Calculated properties

compound  space group  system  functional  remark  work function [eV]
BaPt2InSn  P21/m  (010) surface, 4.7 Å film  WC  -  2.61
RhBi$_{4}$ (110)  #125  6.6 Å thick  r2SCAN+SOC  -  3.93
W$_{2}$TiVO$_{8}$ (100)  #44  10.1 Å thick  DFT-r2SCAN  doubtful  4.31
Sc$_{2}$PAs (11$\bar{2}$0)  #166  9.4 Å thick  SCAN+rVV10  -  4.37